Simulation summary

Ba1 La3 (space group P4/mmm, No. 123) by DFT (PBEsol) → density of states within about 0.2 eV of the Fermi level 1.465 states/eV per atom, mean Fermi velocity 3.179 10⁵ m/s, shear modulus (Hill average) 13.72 GPa, Young's modulus (Hill average) 33.54 GPa, elastic constant C11 48.54 GPa, elastic constant C12 -1.42 GPa
Al3 Hf3 Ir2 Rh1 (space group P-62m, No. 189), (10-10) face, 6.2 Å thin film by HSE06 hybrid DFT → density of states within about 0.2 eV of the Fermi level 0.548 states/eV per atom
Ba3Ga2, (110) film, about 12 Å thick by DFT (PBEsol) → density of states within about 0.2 eV of the Fermi level 0.874 states/eV per atom
C1 Hf2 Zn1 (space group P6_3/mmc, No. 194), (10-10) face, 11.2 Å thin film by r2SCAN meta-GGA → density of states within about 0.2 eV of the Fermi level 0.596 states/eV per atom
Al1 C2 Hf4 Te1 (space group P-6m2, No. 187) by v2-sregTM → density of states within about 0.2 eV of the Fermi level 0.200 states/eV per atom
Sc2NbZn (space group P4/mmm), (110) surface, 8.7 Å film by r2SCAN meta-GGA → density of states within about 0.2 eV of the Fermi level 1.024 states/eV per atom
Al1 Au1 Ti1 (space group I4mm, No. 107), (110) face, 10.4 Å thin film by r2SCAN meta-GGA → density of states within about 0.2 eV of the Fermi level 0.719 states/eV per atom
Cd2 Se1 Te1 (space group P4/nmm, No. 129), (100) face, 6.2 Å thin film by DFT (PBEsol) (remark: doubtful) → density of states within about 0.2 eV of the Fermi level 0.366 states/eV per atom